First-principles data

formula; space group; case; method; remark; result
excess argon atom in a-TiSi; -; in one cell, at the highest saddle of the easiest endless path, with nearby atoms Ti 2.28, Ti 2.30, Ti 2.79 Å away; DFT-r2SCAN; a learned potential made the glass; "QTAIM charge on Ar -0.32 e; partial atomic volume Ω_Ar (rough estimate) 32.9 Å3; maximum host-atom displacement (Ti atom) 1.05 Å"
Al₃Ti; I4/mmm; bound Ar–vacancy pair, with the vacancy on the Al site,, the lowest of the inequivalent Al sites, Ar next to 4 Ti and 8 Al; DFT-r2SCAN; -; "net Bader charge of argon -0.32 e; V_Bader(Ar) 16.7 Å3"
IrAl; Pm-3m; Ar trapped at a vacancy of Ir, Ar next to 8 Al and 6 Ir; DFT-r2SCAN; the real crystal is probably full of vacancies, unlike this ideal one; "net Bader charge of argon -0.40 e; V_Bader(Ar) 14.5 Å3"